Calculations on a neutral C vacancy (V_C) in C₅U₃Zr₂ [C2/m] (C-rich limit) with r2SCAN yield a formation energy of 1.55 eV.

Calculations on a neutral Cd vacancy in BaCd4Al12TeSe8S12 [Fmm2] (Cd-rich) with r2SCAN yield a formation energy of 0.38 eV.

Calculations on a neutral O vacancy in Li3InV2O8 [R3] (O-rich) with r2SCAN yield a formation energy of 3.79 eV.

Calculations on a neutral O vacancy in BaMn4O8 [I4/m] (O-rich) with r2SCAN yield a formation energy of 2.81 eV.

Calculations on a neutral O vacancy in CaTh4(AsO4)6 [P1] (O-rich) with r2SCAN yield a formation energy of 2.13 eV.

Calculations on a neutral C vacancy in ZrAl4C4 [P-3m1] (C-rich) with r2SCAN yield a formation energy of 0.67 eV.

Calculations on a neutral Se vacancy (V_Se) in AsLiSeSr₂ [P6₃/mmc] (Se-rich limit) with r2SCAN+rVV10 yield a formation energy of 5.16 eV.

With r2SCAN, we obtain for a neutral O vacancy (V_O) in Ir₂La₅O₁₂ [C2/m] (O-rich limit) a formation energy of 3.12 eV.

With r2SCAN, we obtain for a neutral Ca vacancy (V_Ca) in Ca₃Sn₂Te₄ [R3̄m] (Ca-rich limit) a formation energy of 5.03 eV.

With r2SCAN+rVV10, we obtain for a neutral Se vacancy (V_Se) in Ca₅Se₄Te [R3̄m] (Se-rich limit) a formation energy of 5.24 eV.

Calculations on a neutral Br vacancy (V_Br) in elpasolite caesium silver bismuth bromide (Br-rich limit) with r2SCAN+rVV10 yield a formation energy of 2.49 eV.

With r2SCAN, we obtain for a neutral Mo vacancy in Sc2Mo3O12 [P2/c] (Mo-rich) a formation energy of 11.82 eV.

Calculations on a neutral Bi vacancy in LaBiO2Se [P4/mmm] (Bi-rich) with r2SCAN yield a formation energy of 3.34 eV.

Calculations on a neutral Ni vacancy in Ni2Ga3 [P-3m1] (Ni-rich) with r2SCAN yield a formation energy of 0.51 eV.

With PBEsol, we obtain for a neutral O vacancy (V_O) in As₂BaO₈Zn₂ [R3̄] (O-rich limit) a formation energy of 1.99 eV.

With r2SCAN+U, we obtain for a neutral O vacancy (V_O) in Li₂NaNi₂O₄ [C2/m] (O-rich limit) a formation energy of 2.54 eV.